DFT results

r2SCAN meta-GGA gives marcasite-type ruthenium ditelluride (temperature: 300) a lattice thermal conductivity along c at 300 K by the Boltzmann equation in r2SCAN of 26.30 W/(m K).

r2SCAN+rVV10 gives orthorhombic CsBaP (Pnma, orthorhombic) (temperature: 300) a lattice thermal conductivity along c at 300 K by the Boltzmann equation in r2SCAN of 1.21 W/(m K).

r2SCAN meta-GGA gives orthorhombic GeSiO4 (Cmmm, orthorhombic) (temperature: 300) a lattice thermal conductivity along c at 300 K by the Boltzmann equation in r2SCAN of 67.59 W/(m K) and a rise in the lattice thermal conductivity in r2SCAN at 300 K with one isotope of each element of 4.7 %.

r2SCAN meta-GGA gives rhombohedral NaAg2Be4Al3O10 (R-3m, rhombohedral) (temperature: 300) a lattice thermal conductivity along c at 300 K by the Boltzmann equation in r2SCAN of 13.15 W/(m K).

r2SCAN meta-GGA gives monoclinic Si3Te5S (P21/c, monoclinic) (temperature: 300) a lattice thermal conductivity along c at 300 K by the Boltzmann equation in r2SCAN of 0.63 W/(m K).

r2SCAN meta-GGA predicts that CuAu-I GaAlAs2 (temperature: 300) has a lattice thermal conductivity along c at 300 K by the Boltzmann equation in r2SCAN of 38.89 W/(m K). As measured, Al0.5Ga0.5As (alloy, F-43m) has a thermal conductivity of 11 W/(m K) (alloy).

r2SCAN meta-GGA gives monoclinic Cu2GeO3 (C2/c, monoclinic) (temperature: 300) a lattice thermal conductivity along c at 300 K by the Boltzmann equation in r2SCAN of 6.04 W/(m K).

r2SCAN meta-GGA predicts that zinc-blende GeSi (temperature: 300) has a lattice thermal conductivity along c at 300 K by the Boltzmann equation in r2SCAN of 136.20 W/(m K) and a rise in the lattice thermal conductivity in r2SCAN at 300 K with one isotope of each element of 51.1 %.

r2SCAN+rVV10 predicts that rhombohedral Be4Al3Si5C7N3 (R3m, rhombohedral) (temperature: 300) has a lattice thermal conductivity along c at 300 K by the Boltzmann equation in r2SCAN of 63.44 W/(m K).

r2SCAN+rVV10 predicts that Rb3InAs2 (Ibam) (temperature: 300) has a lattice thermal conductivity along c at 300 K by the Boltzmann equation in r2SCAN of 0.87 W/(m K).

r2SCAN meta-GGA predicts that tetragonal ZnSb2 (P41212, tetragonal) (temperature: 300) has a lattice thermal conductivity along c at 300 K by the Boltzmann equation in r2SCAN of 5.16 W/(m K).

r2SCAN meta-GGA predicts that CaTiAu2Sn2 (I-42d) (temperature: 300) has a lattice thermal conductivity along c at 300 K by the Boltzmann equation in r2SCAN of 4.80 W/(m K).

r2SCAN meta-GGA predicts that Tl2GaTi(AsO4)3 (P213) (temperature: 300) has a lattice thermal conductivity along c at 300 K by the Boltzmann equation in r2SCAN of 0.99 W/(m K).

r2SCAN+rVV10 gives tetragonal Zn4SbAsI2 (I-42m, tetragonal) (temperature: 300) a lattice thermal conductivity along c at 300 K by the Boltzmann equation in r2SCAN of 1.29 W/(m K).

r2SCAN+rVV10 gives tetragonal PdAl2Te4 (I4/m, tetragonal) (temperature: 300) a lattice thermal conductivity along c at 300 K by the Boltzmann equation in r2SCAN of 6.57 W/(m K).

r2SCAN meta-GGA gives KAgZn2As2Se6 (I222) (temperature: 300) a lattice thermal conductivity along c at 300 K by the Boltzmann equation in r2SCAN of 0.56 W/(m K).

r2SCAN meta-GGA predicts that monoclinic AcTaO4 (P21/c, monoclinic) (temperature: 300) has a lattice thermal conductivity along c at 300 K by the Boltzmann equation in r2SCAN of 1.29 W/(m K).

r2SCAN meta-GGA predicts that CuHg2AlTe4 (I-42m) (temperature: 300) has a lattice thermal conductivity along c at 300 K by the Boltzmann equation in r2SCAN of 1.06 W/(m K).

r2SCAN meta-GGA gives BiGaO3 (R3c) (temperature: 300) a lattice thermal conductivity along c at 300 K by the Boltzmann equation in r2SCAN of 4.62 W/(m K).

r2SCAN+rVV10 gives orthorhombic Al3SbTe3 (Amm2, orthorhombic) (temperature: 300) a lattice thermal conductivity along c at 300 K by the Boltzmann equation in r2SCAN of 2.01 W/(m K).

r2SCAN+rVV10 gives MgIn2N2 (R-3m) (temperature: 300, grain: 20) a lattice thermal conductivity along c at 300 K by the Boltzmann equation in r2SCAN of 10.54 W/(m K).

r2SCAN meta-GGA gives kesterite Ag2CdSnSe4 (temperature: 300) a lattice thermal conductivity along c at 300 K by the Boltzmann equation in r2SCAN of 0.59 W/(m K).

r2SCAN meta-GGA predicts that orthorhombic AlSbO4 (aluminium antimonate) (Cmmm, orthorhombic) (temperature: 300, grain: 20) has a lattice thermal conductivity along c at 300 K by the Boltzmann equation in r2SCAN of 58.38 W/(m K).

r2SCAN meta-GGA gives monoclinic Lu2Be2CoAlO8 (P21/c, monoclinic) (temperature: 300) a lattice thermal conductivity along c at 300 K by the Boltzmann equation in r2SCAN of 10.04 W/(m K).